When HfO6Pb2Ru (100) in I4/m (film thickness 11.3 Å) is calculated with DFT (r2SCAN), the highest spin magnetic moment among all atomic sites is 1.213 μ_B.

When the (001) surface of Pd6Al5 in Immm (12.9 Å film) is calculated with DFT (r2SCAN), the D(E) averaged from about 0.2 eV below to about 0.2 eV above E_F is 0.371 states/eV per atom.

We ran DFT (r2SCAN) on substitutional Ta on the Cu site in L12 Cu3Pd in Pm-3m (substituted fraction x = 1/24) and found that its substitution energy E_sub is -0.2 eV.

We ran DFT (r2SCAN) on Cu2MnNi (100) in I-4m2 (film thickness 7.2 Å) and found that its mean nearest-neighbour distance is 2.473 angstrom, its vertical distance between the film's topmost and bottommost nuclei is 5.615 angstrom and its shortest interatomic contact is 2.426 angstrom.